DFT results

BiCdClO2 [No. 11]
functional: DFT (r2SCAN)
ΔE_f: -1.38 eV atom⁻¹

BiTe2Tl [No. 166]
functional: r2SCAN+D4
ΔE_f: -0.35 eV atom⁻¹

LaB4 [P4/mbm]
functional: BEEF-vdW
ΔE_f: -0.57 eV atom⁻¹

perovskite F3KMg
functional: DFT (PBEsol)
ΔE_f: -3.29 eV atom⁻¹